First-principles data

Calculations on Al3Y in P63/mmc (0.2 at.% excess Y) with PBEsol + dilute-defect thermodynamics (remark: the same calculation in r2SCAN missed its lab check on diffusion in compounds; a lower path may exist) yield an effective diffusion activation energy, Y vacancy mechanism, c direction, 300 °C, including vacancy formation and migration of 7.20 eV, an effective activation energy for divacancy-mediated diffusion along the c axis at 300 °C (formation + migration) of 6.30 eV and an effective diffusion activation energy, interstitial Y, c direction, 300 °C, including formation and migration contributions of 4.30 eV.